1. BN (F$\bar{4}$3m), Ce$_{\mathrm{B}}$: DD-RSH-CAM distance from the Ce atom to its nearest neighbour, N (charge +1) 1.97 Å, displacement of the Ce atom from the lattice site (charge +1) 0.02 Å, distance from the Ce atom to its nearest neighbour, N (charge 0) 2.01 Å, displacement of the Ce atom from the lattice site (charge 0) 0.02 Å